First-principles data

- BaAlGaO4 (P6_3): M08-SO calculated bandgap energy 7.25 eV
- Na3TeF (Pm-3m), S_Te, 1 out of 8: DFT-HSE06 calculated widest band gap in the vicinity of the Fermi level 3.159 eV, calculated E_LUMO − E_HOMO 3.159 eV
- Mn2CoSn (F-43m), Ni_Mn (next to 4 Co and 4 Mn), 1 out of 16: DFT-r2SCAN electronic density of states near the Fermi level (within about 0.4 eV) 0.672 states/eV per atom, degree of spin polarisation around E_F -50.75 %, net μ_spin per cell 61.82 μB, maximum site-projected spin moment 3.579 μB
- PtSe (P42/m): DFT (LDA) (remark: doubtful: the gap is so narrow that the bands may be crossed or inverted) calculated bandgap energy 0.04 eV
- UCu2As2 (P-3m1): DFT-PBEsol electronic density of states near the Fermi level (within about 0.4 eV) 1.022 states/eV per atom, degree of spin polarisation around E_F 91.05 %, maximum site-projected spin moment 1.831 μB
- Zr5Sn3C (P6_3/mcm): HSEsol electronic density of states near the Fermi level (within about 0.4 eV) 0.438 states/eV per atom
- O3-sodium titanium disulfide, neutral Na_i, supercell size: 28 atoms: AM05 electronic density of states near the Fermi level (within about 0.4 eV) 0.568 states/eV per atom
- ordered In0.125Ga0.5Al0.375N (Cm), neutral Va_N (site 2 of 8), supercell size: 32 atoms: DFT-r2SCAN net μ_spin per cell 1 μB, maximum site-projected spin moment 0.060 μB
- ZrRuSi (Cc), neutral Zr vacancy (9-fold site), 36-atom cell, from the pure elements: DFT-HSE06 (remark: doubtful: it includes the strain energy of another functional's geometry) formation enthalpy 4.57 eV
- La2Cu3Ga4Al (P-4m2): DFT-r2SCAN electronic density of states near the Fermi level (within about 0.4 eV) 0.441 states/eV per atom
- Mg4Rh7As6 (Im-3m), neutral Va_Rh (4-fold site), supercell size: 34 atoms: DFT (LDA) electronic density of states near the Fermi level (within about 0.4 eV) 0.365 states/eV per atom
- TiIrGe (Pnma), (001) slab, thickness t = 7.3 Å: DFT-HSE06 electronic density of states near the Fermi level (within about 0.2 eV) 0.391 states/eV per atom
- Y3FeAg (P2_1/m), (010) slab, thickness t = 7.6 Å: DFT-PBEsol electronic density of states near the Fermi level (within about 0.2 eV) 1.030 states/eV per atom
- Pt2Pd9Cu (P4/mmm): r2SCAN+D3(BJ)-ATM+SOC electronic density of states near the Fermi level (within about 0.4 eV) 1.364 states/eV per atom
- Zr2PtGe2 (P4/mbm): DFT-PBEsol (remark: doubtful: the average over energy may be far from the value at the Fermi level itself, and can even change the other way) electronic density of states near the Fermi level (within about 0.4 eV) 0.480 states/eV per atom
- LaScAl4 (C2/m), neutral Va_Sc, 36-atom simulation cell, with respect to the elemental phases: DFT (LDA) (remark: doubtful: it includes the strain energy of another functional's geometry) formation enthalpy 1.63 eV
- Ti5Te4 (I4/m), S substituting for Te, 1 in 12: r2SCAN+rVV10 electronic density of states near the Fermi level (within about 0.4 eV) 0.823 states/eV per atom
- CaIrO3 (Cmcm), Fe substituting for Ir, 1 in 6: DFT-HSE06 degree of spin polarisation around E_F 32.56 %, net μ_spin per cell 3 μB, maximum site-projected spin moment 4.097 μB
- YTeBr (Pmmn), 2D sheet, 1 ML: MACE-MPA-0+D3(BJ) (machine-learned potential) cleavage energy E_cl 0.19 J m-2
- Ni2HfGe2 (I4/mmm), neutral Va_Ni, supercell size: 25 atoms: DFT-r2SCAN electronic density of states near the Fermi level (within about 0.4 eV) 0.544 states/eV per atom
- Mg6CuGa (Amm2), Li_Mg (site 2 of 4), 1 out of 24: DFT-r2SCAN ΔE_sub -0.30 eV
- Ba2SrSb2 (P-3m1), (10-10) slab, thickness t = 9.9 Å: DFT-PBEsol surface energy per unit area 0.73 J m-2
- LaAl (Cmcm): DFT-r2SCAN electronic density of states near the Fermi level (within about 0.4 eV) 0.600 states/eV per atom, G_Hill 35.62 GPa, E_VRH 87.70 GPa, Poisson's ratio (Voigt–Reuss–Hill average) 0.231, polycrystalline longitudinal elastic wave velocity v_l 4.432 km s⁻¹, transverse wave speed c_T in a polycrystalline solid 2.621 km s⁻¹
- In3CuAl3Ge2 (P-62m): DFT-PBEsol atomic volume 19.1 Å³ per atom
- Ir2Si (Fm-3m), (111) surface, 12.9 Å film: DFT-PBEsol surface energy per unit area 2.40 J m-2
- Ca2MgO3 (Immm), (010) slab, thickness t = 11.6 Å: HSE03 (remark: doubtful: it includes the strain energy of another functional's geometry) surface energy per unit area 0.67 J m-2
- TiSn2S6, V substituting for Sn in a sheet, 12.5% V: DFT-HSE06 (remark: doubtful) calculated widest band gap in the vicinity of the Fermi level 1.270 eV
- CaZnO2 (Pnma), neutral Va_Ca, supercell size: 32 atoms: DFT-r2SCAN net μ_spin per cell 2 μB, maximum site-projected spin moment 0.178 μB
- Ta2WVS8 (P3m1), As_S (site 6 of 8), 1 out of 24: HSE06+D3(BJ) maximum site-projected spin moment 1.133 μB
- CoPt2Al4 (R-3m), (10-11) slab, thickness t = 10.7 Å: DFT-HSE06 work function 4.11 eV
- NiIn2 (Fddd), (010) slab, thickness t = 4.7 Å: DFT-PBEsol (remark: doubtful: the k-mesh, or the interpolation on it, may be too coarse) work function 4.24 eV
- Ca4SbTe2Br (Cccm): DFT-r2SCAN hole eff. mass (directional harmonic avg.) 0.373 mₑ, median optical transition energy 4.795 eV